[HSE06] MgSn2O5 [Cmcm]: formation energy from the elements = -1.9 eV atom⁻¹
[r2SCAN] HoTaO3 [#46] (remark: 4f moments left out): magnetization M = 0.0 μB per atom
[r2SCAN, intrinsic part, bands filled at 300 K] Pt5Se4 [#14]: unconventional spin Hall conductivity (r²SCAN, spin polarisation along the spin flow) = 170 ħ/e S/cm, r2SCAN SHC = 35 ħ/e S/cm
[r2SCAN+rVV10] Ca4SnTe5 [#129]: density = 4.76 g/cc, formation energy with respect to competing phases = 8 meV atom⁻¹, E_coh per atom = 4.07 eV atom⁻¹
[r2SCAN+rVV10] PbSn3Se4 [P21/m]: formation energy from the elements = -0.5 eV atom⁻¹
[HSE06] ordered Hf0.75Ti0.25SiO4 [#115]: formation energy from the elements = -3.2 eV atom⁻¹
[PBE0, of the electrons alone, at long wavelengths] SrCa5O6 [#12]: birefringence = 0.001, index of refraction (n) = 1.827
[r2SCAN] TiMoB4 [#71]: density = 6.04 g/cc, formation energy with respect to competing phases = 42 meV atom⁻¹, E_coh per atom = 6.59 eV atom⁻¹, density of states at the Fermi level = 0.30 per eV per atom
[r2SCAN+rVV10] Sn4PS2Cl [#5]: formation energy from the elements = -0.4 eV atom⁻¹
[PBEsol] AlZr4N3(10-11) [#194]: specific surface energy = 2.1 J/m²
[r2SCAN] TlCuCdSiS4 [P31]: magnetization M = 0.0 μB per atom
[r2SCAN, from the Fermi surface] NaTiS2 [#194]: ⟨ωp⟩ = 1.69 eV
[r2SCAN] Li2Ag4As2TeS7 [Pm]: cell volume per atom = 23 Å3/atom
[Meep, on r2SCAN+rVV10 with the gap of HSE06] NaLi7Mg4Cd4Bi8 [I-4m2]: ER of the wire-grid polarizer (WGP) at 365 nm = 59.3 dB, transmittance of the wire-grid polariser at a wavelength of 365 nm = 58 %
[r2SCAN] cotunnite HfO2 [Pnma]: density = 11.76 g/cc, formation energy with respect to competing phases = 116 meV atom⁻¹, E_coh per atom = 7.70 eV atom⁻¹; vs experiment: HfO2 (monoclinic, P21/c): cohesive energy 7.81 eV per atom (atomization enthalpy at 298 K, thermochemical cycle); HfO2 (phase not stated): density 10.108 g/cm³ (X-ray diffraction)
[linear response in r2SCAN] Ti2InN [P63/mmc]: e-ph coupling parameter λ from the r²SCAN meta-GGA = 0.45
[r2SCAN] Ti4P3S [P-3m1]: incompressibility = 144 GPa
[HSE06] SrAl12O19 [P63mc]: theoretical Eg^dir = 6.54 eV, theoretical Eg^SOC = 6.54 eV; vs experiment: SrAl12O19 (magnetoplumbite, P63/mmc): band gap 7.6 eV (approximate)
[r2SCAN+rVV10] RhHg3 [Cmmm]: G = 11 GPa, Young's modulus (Y) = 32 GPa
[r2SCAN] CaMgMn2O4 [Pc]: G = 26 GPa, Young's modulus (Y) = 71 GPa
[r2SCAN] orthorhombic-I SnO2: theoretical bandgap = 1.6 eV; vs experiment: SnO2 (rutile, P42/mnm): band gap 3.5 eV
[Boltzmann equation in PET-MAD, on a structure that the potential relaxed and DFT didn't] NaYHf2N4 [#166], temperature: 300: isotropic average of the lattice thermal conductivity κl at 300 K from MLP-based BTE calculations = 10.21 W/(m K), largest principal value of the lattice thermal conductivity tensor at 300 K (machine learning interatomic potential, phonon BTE) = 13.76 W/(m K), lattice contribution to the thermal conductivity at 300 K, minimized over direction (Boltzmann equation, ML interatomic potential) = 3.13 W/(m K), lattice thermal conductivity anisotropy ratio κ_max/κ_min at 300 K (BTE, machine-learned potential) = 4.40, average isotopically pure lattice thermal conductivity at 300 K (BTE, machine-learning potential) = 10.27 W/(m K), phonon ⟨Γ/ω⟩ at 300 K (MLIP, BTE) = 1.55 %
[r2SCAN] NaCaTi2W2Co4GeAs5 [Pm]: incompressibility = 104 GPa
[r2SCAN] MgZn2-type KAu2: formation energy from the elements = -0.3 eV atom⁻¹